Relaxed structures from a DFT study of As on N's site next to B on Ga's site in GaN (P63mc)

They can include metastable forms, forms that only their symmetry keeps from distorting, and reference structures, such as a clean host or a free molecule. Many lattices were held, and may come from another functional. Learned potentials proposed many of the starting structures, and made any amorphous part.

A supercell with the defect (1 As, 1 B, 77 Ga and 77 N atoms, charge +2), relaxed in r2SCAN:
156
Lattice="11.1438 -2.7574 5.1846 -1.592 -8.2721 10.3692 6.3679 -5.5148 -10.3692" pbc="T T T"
N 7.956 -6.449 -8.431
Ga 6.352 -7.358 -7.802
N 6.338 -7.363 -5.858
N 9.57 -7.363 -5.85
N 12.725 -7.342 -5.796
N 4.734 -4.595 -5.846
Ga 7.952 -6.481 -5.271
Ga 6.365 -9.187 -5.189
Ga 4.767 -6.431 -5.191
Ga 11.129 -6.424 -5.169
N 15.91 -9.192 -3.253
N 7.951 -6.493 -3.332
N 6.33 -3.656 -3.309
N 6.373 -9.195 -3.238
N 9.559 -9.21 -3.242
N 12.735 -9.173 -3.239
N 4.778 -6.432 -3.235
N 11.103 -6.4 -3.191
N 3.182 -3.678 -3.228
Ga 7.958 -4.603 -2.972
Ga 4.776 -10.082 -2.583
Ga 7.964 -10.111 -2.592
Ga 11.158 -10.118 -2.6
Ga 14.32 -10.099 -2.593
Ga 6.369 -7.358 -2.613
Ga 9.526 -7.381 -2.602
Ga 15.896 -7.358 -2.612
Ga 12.706 -7.332 -2.592
Ga 4.786 -4.598 -2.613
N 6.345 -7.409 -0.651
As 8.341 -4.623 -0.695
N 6.365 -12.877 -0.628
N 11.182 -10.159 -0.65
N 4.752 -10.125 -0.636
N 7.952 -10.141 -0.639
N 14.31 -10.089 -0.639
N 9.566 -7.499 -0.646
N 3.192 -7.338 -0.637
N 12.662 -7.279 -0.63
N 4.834 -4.594 -0.647
N 10.433 -4.507 -0.577
N 3.196 -1.843 -0.638
Ga 4.763 -11.958 0.002
Ga 7.96 -11.966 0.009
Ga 11.179 -11.983 0.001
Ga 14.325 -11.931 0.009
Ga 9.584 -9.304 0.004
Ga 3.177 -9.179 0.004
Ga 6.346 -9.246 -0.002
Ga 12.715 -9.168 0.001
Ga 4.791 -6.444 0.01
Ga 11.019 -6.442 0.034
Ga 14.298 -6.441 0.007
Ga 3.189 -3.684 -0.004
Ga 1.587 -0.931 -0.011
Ga 7.966 -6.746 0.112
Ga 6.248 -3.53 0.099
N 9.63 -3.562 1.751
N 9.559 -14.709 1.944
N 6.36 -9.194 1.944
N 3.201 -3.688 1.942
N 4.759 -11.951 1.951
N 7.957 -11.955 1.958
N 11.152 -11.95 1.951
N 14.325 -11.935 1.961
N 3.166 -9.187 1.959
N 9.565 -9.209 1.953
N 12.726 -9.18 1.955
N 7.968 -6.485 2.024
N 1.59 -6.433 1.957
N 4.786 -6.438 1.96
N 11.125 -6.418 1.961
N 6.373 -3.656 1.995
Ga 7.997 -4.591 2.514
Ga 6.354 -12.878 2.567
Ga 9.562 -12.87 2.577
Ga 12.735 -12.848 2.612
Ga 4.767 -10.107 2.577
Ga 7.957 -10.103 2.573
Ga 11.148 -10.121 2.61
Ga 14.324 -10.096 2.592
Ga 6.35 -7.376 2.637
Ga 9.567 -7.39 2.638
Ga 3.182 -7.35 2.593
Ga 12.732 -7.348 2.591
Ga 1.593 -4.588 2.58
Ga 4.775 -4.611 2.615
Ga 11.138 -4.578 2.555
Ga 3.192 -1.844 2.571
Ga 6.368 -1.806 2.636
N 14.317 -15.63 4.538
N 6.351 -12.876 4.526
N 9.565 -12.876 4.525
N 1.587 -10.11 4.544
N 4.785 -10.095 4.53
N 7.965 -10.082 4.514
N 12.748 -7.351 4.54
N 3.189 -7.346 4.548
N 1.595 -4.577 4.533
N 7.983 -4.587 4.478
N 11.136 -4.589 4.501
N 12.726 -12.856 4.569
N 11.143 -10.116 4.572
N 6.371 -7.364 4.577
N 9.568 -7.365 4.573
N 4.789 -4.603 4.554
Ga 4.736 -11.938 5.109
Ga 7.975 -11.925 5.066
Ga 12.729 -14.699 5.192
Ga 11.127 -11.953 5.21
Ga 3.224 -9.178 5.188
Ga 6.388 -9.201 5.209
Ga 9.548 -9.199 5.212
Ga 12.738 -9.19 5.187
Ga 1.633 -6.385 5.19
Ga 4.79 -6.436 5.201
Ga 7.97 -6.424 5.17
Ga 11.152 -6.429 5.176
Ga 3.198 -3.675 5.179
Ga 6.386 -3.676 5.171
Ga 9.55 -3.678 5.174
N 7.967 -11.896 6.987
N 12.714 -14.699 7.142
N 3.192 -9.19 7.137
N 1.601 -6.437 7.136
N 4.79 -6.446 7.147
N 7.96 -6.42 7.128
N 11.145 -6.437 7.124
N 11.091 -11.958 7.204
N 6.398 -9.213 7.178
N 9.534 -9.198 7.179
Ga 12.718 -12.866 7.765
Ga 9.44 -12.825 7.764
Ga 7.97 -10.156 7.826
Ga 1.62 -10.126 7.791
Ga 4.788 -10.114 7.766
Ga 11.143 -10.097 7.771
Ga 6.385 -7.36 7.782
Ga 0.008 -7.318 7.808
Ga 3.196 -7.348 7.782
Ga 9.546 -7.342 7.77
N 4.786 -10.063 9.723
N 11.153 -10.078 9.733
N 6.409 -7.4 9.737
N 9.542 -7.352 9.729
N 3.192 -7.345 9.73
N 8.037 -10.273 9.89
Ga 3.177 -9.161 10.37
Ga 6.404 -9.22 10.413
Ga 9.581 -9.154 10.412
Ga 11.381 -11.788 10.466
B 8.217 -11.617 10.609
N 11.159 -11.937 12.329
N 9.572 -9.163 12.346
N 6.367 -9.177 12.35
Ga 7.97 -10.058 12.973
